Calculated properties

ZrVI₆ (zirconium vanadium iodide) (P-31m, No. 162); r2SCAN+D3(BJ) (remark: not the ground state); formation energy: -1.26 eV atom⁻¹
CaLaAu₂ intermetallic (Fm-3m, No. 225); PBEsol; formation energy: -0.78 eV atom⁻¹
Mo2Al (P-3m1); RPA@r2SCAN; formation energy: -0.15 eV atom⁻¹
CaSc₃N (calcium scandium nitride) (Pm-3m, No. 221); SCAN; formation energy: -0.53 eV atom⁻¹